DFT results

1. a 3-layer stack of WSi2N4 in AbBcBbA CaAbAaC AcCbCcA stacking, sites lettered from the bottom, anions in capitals: LDA (remark: not checked against measurements) average electrostatic potential at the atoms of layer 2 relative to those of layer 1 (layers numbered from the bottom) -129.9 mV, average electrostatic potential at the atoms of layer 3 relative to those of layer 2 (layers numbered from the bottom) -4.4 mV
2. 5-layer stack of WSe2 in AbA BcB CaC BcB AbA stacking, site order: bottom to top, uppercase = anion: r2SCAN+rVV10 (remark: not checked against measurements) average electrostatic potential at the atoms of layer 2 relative to those of layer 1 (layers numbered from the bottom) -40.0 mV, charge transfer (CT) in electrons from lower layer 1 to upper layer 2 1.34 ×10¹² cm⁻², average electrostatic potential at the atoms of layer 3 relative to those of layer 2 (layers numbered from the bottom) -47.2 mV, charge transfer (CT) in electrons from lower layer 2 to upper layer 3 1.46 ×10¹² cm⁻², average electrostatic potential at the atoms of layer 4 relative to those of layer 3 (layers numbered from the bottom) 47.2 mV, charge transfer (CT) in electrons from lower layer 3 to upper layer 4 -1.45 ×10¹² cm⁻²
3. AbA BcB CaC AbA BcB CaC AbA BcB-stacked 8-layer MoS₂, site order: bottom to top, uppercase = anion: optB86b-vdW (remark: not checked against measurements) average electrostatic potential at the atoms of layer 2 relative to those of layer 1 (layers numbered from the bottom) -50.4 mV, average electrostatic potential at the atoms of layer 3 relative to those of layer 2 (layers numbered from the bottom) -59.4 mV, average electrostatic potential at the atoms of layer 4 relative to those of layer 3 (layers numbered from the bottom) -59.5 mV, average electrostatic potential at the atoms of layer 5 relative to those of layer 4 (layers numbered from the bottom) -59.8 mV, average electrostatic potential at the atoms of layer 6 relative to those of layer 5 (layers numbered from the bottom) -59.5 mV, average electrostatic potential at the atoms of layer 7 relative to those of layer 6 (layers numbered from the bottom) -59.7 mV
4. 3L MoSe₂ (AbA BaB AbA), site order: bottom to top, uppercase = anion: LDA (remark: not checked against measurements) average electrostatic potential at the atoms of layer 2 relative to those of layer 1 (layers numbered from the bottom) 13.6 mV, average electrostatic potential at the atoms of layer 3 relative to those of layer 2 (layers numbered from the bottom) -13.6 mV
5. 4-layer WS₂ with AbA BcB CaC AbA stacking, site order: bottom to top, uppercase = anion: rev-vdW-DF2 with spin-orbit coupling (remark: not checked against measurements) average electrostatic potential at the atoms of layer 2 relative to those of layer 1 (layers numbered from the bottom) -51.7 mV, average electrostatic potential at the atoms of layer 3 relative to those of layer 2 (layers numbered from the bottom) -60.8 mV, average electrostatic potential at the atoms of layer 4 relative to those of layer 3 (layers numbered from the bottom) -68.5 mV
6. 5-layer stack of BN in Ab Ca Ac Ca Ac stacking, site order: bottom to top, uppercase = anion: r2SCAN+rVV10 (remark: not checked against measurements) average electrostatic potential at the atoms of layer 2 relative to those of layer 1 (layers numbered from the bottom) -91.0 mV, charge transfer (CT) in electrons from lower layer 1 to upper layer 2 2.96 ×10¹² cm⁻², average electrostatic potential at the atoms of layer 3 relative to those of layer 2 (layers numbered from the bottom) 1.1 mV, charge transfer (CT) in electrons from lower layer 2 to upper layer 3 -0.03 ×10¹² cm⁻², average electrostatic potential at the atoms of layer 4 relative to those of layer 3 (layers numbered from the bottom) -2.0 mV, charge transfer (CT) in electrons from lower layer 3 to upper layer 4 0.01 ×10¹² cm⁻²